Calculations on rhombohedral Pb3Se2SnTe2 (R3m, #160) with PET-MAD-S 1.6 (machine-learned potential) yield a bulk elastic modulus of 41 GPa.

Calculations on Sr2CdO2ClBr (I4mm) with r²SCAN+D3(BJ) yield a frequency of the lowest Γ-point optical mode (negative values denote imaginary frequencies) of 59.38 cm-1, a ⟨ε∞⟩ of 3.667, a static refractive index n(0) averaged over directions of 1.915 and a birefringence Δn (ne − no) of 0.000.

With HISS, we obtain for tetragonal PdPtTiZn (I-4m2, #119) a calculated energy gap of 0.00 eV.

With BEEF-vdW, we obtain for cubic Ba2O6SrW (Fm-3m, #225) (lattice parameters set to Ba2CaWO6 values) a frequency of the lowest Γ-point optical mode (negative values denote imaginary frequencies) of -155.5 cm-1.

With PET-OMat-S (machine-learned potential), we obtain for trigonal HfN3NbZr (P3m1, #156) ((0001) biaxial strain, ε = -2.25%) an E_strain of 11.32 meV per atom and an average in-plane normal stress (+ tensile, − compressive) of -6.999 GPa.

With DFT-PBEsol, we obtain for monoclinic HgS2Se2Zn3 (Pm, #6) ([100] axis strained uniaxially by +1%) (remark: without LO-TO splitting) a top zone-centre optical mode of 317 cm-1.

With DFT-HSE06, we obtain for tetragonal Al2GaTi (I4/mmm, #139) a calculated energy gap of 0.00 eV.

With DFT-PBEsol, we obtain for tetragonal Pd8Te (I4/mmm, #139) a frequency of the lowest Γ-point optical mode (negative values denote imaginary frequencies) of 78.93 cm-1.

With PET-OMat-S (machine-learned potential), we obtain for orthorhombic Nb5W (Cmmm, #65) a formation energy of 0.00 eV/atom.

With DFT-PBEsol, we obtain for triclinic AsAu2S4Sb (P1, #1) ((010) biaxial strain, ε = -1%) an E_strain of 0.500 meV per atom and an average in-plane normal stress (+ tensile, − compressive) of -0.335 GPa.

Calculations on AgCuTl2S4 (I-42m) (+3.6% biaxial strain in the (001) plane, other dimensions held) with PET-MAD-S 1.6 (machine-learned potential) (remark: without LO-TO splitting) yield a top zone-centre optical mode of 266 cm-1.

With DFT-r2SCAN, we obtain for tetragonal CoRuScZr (P4mm, #99) ((100) biaxial strain, ε = -2.4%) a frequency of the lowest Γ-point optical mode (negative values denote imaginary frequencies) of 120.3 cm-1.

Calculations on Ag4SiGeSe6 (Cm) with DFT-HSE06 yield a calculated energy gap of 0.23 eV.

With vdW-DF-cx, we obtain for cubic In2MgSr (Fm-3m, #225) a V/N of 27.7 Å3/atom.

With DFT-r2SCAN, we obtain for orthorhombic CaNiS2 (Cmcm, #63) a V/N of 19.8 Å3/atom.

With HSEsol, we obtain for tetragonal Cu2Ta (I4/mmm, #139) (remark: without LO-TO splitting) a top zone-centre optical mode of 229 cm-1.

With DFT-r2SCAN, we obtain for tetragonal CdMg2O4Zn (P-4m2, #115) a unit-cell parameter a of 3.308 Å, a unit cell dimension c of 9.392 Å, a mass density of 4.692 g/cc, an average nearest-neighbor distance of 2.002 Å, a shortest Zn–X distance (X in the first shell) of 1.989 Å and a distance from zinc to the furthest atom in its first coordination sphere of 1.989 Å.

Calculations on orthorhombic CuMgO5Zn3 (Imm2, #44) with DFT (LDA) yield a V/N of 11.2 Å3/atom.

With SevenNet-0 (machine-learned potential), we obtain for La3As2Se (Immm) an isotropic shear modulus μ (Hill approximation) of 25.52 GPa, a Young's modulus (Voigt–Reuss–Hill average) of 67.80 GPa, a Poisson's ratio (Hill) of 0.328, a longitudinal sound velocity vl (polycrystalline) of 4.034 km s⁻¹, a vt (polycrystal) of 2.040 km s⁻¹ and a Debye temperature from elastic constants of 221.3 K.

With WC, we obtain for orthorhombic Br3CaK (Cmcm, #63) ((001) biaxial strain, ε = -2.25%) (remark: without LO-TO splitting) a top zone-centre optical mode of 224 cm-1.

With SOGGA, we obtain for monoclinic As4Ba3Mg2 (C2/m, #12) a formation energy of -0.97 eV/atom.

With DFT-r2SCAN, we obtain for monoclinic Mo3NbW4 (Cm, #8) a mass density of 14.46 g/cc, an average nearest-neighbor distance of 2.739 Å, a unit-cell parameter a of 5.485 Å, a b-axis lattice constant of 8.984 Å, a unit cell dimension c of 5.519 Å and a lattice angle β of the conventional cell of 109.5 °.

When unstrained HfSe3 (P21/m) is measured, the highest zone-centre phonon is 296 cm⁻¹ (Ag diatomic Se-Se stretch, Raman). Calculations on monoclinic HfSe3 (P21/m, #11) (applied [100]–[010] shear of +2.25%) with HSE06+D3(BJ) (remark: without LO-TO splitting) yield a top zone-centre optical mode of 301 cm-1.

Calculations on chalcopyrite MgSb2Si with DFT-HSE06 yield a mass density of 4.086 g/cc, an average nearest-neighbor distance of 2.642 Å, a unit-cell parameter a of 6.379 Å, a unit cell dimension c of 11.82 Å and an average distance d_avg from Si to the 4 nearest atoms of 2.583 Å.